Simulation summary

r2SCAN, from the optical spectrum predicts that Ba3LaSi4 [Pmm2] has a free-carrier plasma frequency ωp of 1.88 eV. r2SCAN meta-GGA gives an Ag2Na(211) slab [No. 227] a surface energy per unit area of 0.72 J m⁻².